DFT results

compound & symmetry & system & theory & result \\
\hline
Ta$_{5}$C$_{2}$Ge$_{2}$Sn & R3m, rhombohedral & - & DFT (LDA) & density of states within about 0.2 eV of the Fermi level 0.714 states/eV per atom \\
VAu & P4/nmm, tetragonal & pressure: 8 GPa & r2SCAN+SOC & density of states within about 0.2 eV of the Fermi level 0.592 states/eV per atom; largest spin moment on one atom 0.777 μB; largest orbital moment on one atom, in size 0.005 μB \\